r2SCAN gives La2Ag4InSn3 (space group P-4m2) a ħω_p (intraband, unscreened) of 3.87 eV, a minimum unscreened ħω_p over polarizations of 2.91 eV, a ħω of the lowest plasmon of 11.67 eV, a −ε1/ε2 at 633 nm of 0.06, an opaque-surface solar absorptance α_sol of 43 % and a daylight transmittance of a 10 nm film of 26 %.